Calculated properties

zinc-blende Sn0.5Ge0.5, at 4.5 GPa by PBE -> volume per atom 27.7 Å3/atom
GeSi2 in P-3m1, -2% biaxial strain in the (0001) plane by Tersoff (force field) -> volume per atom 20.2 Å3/atom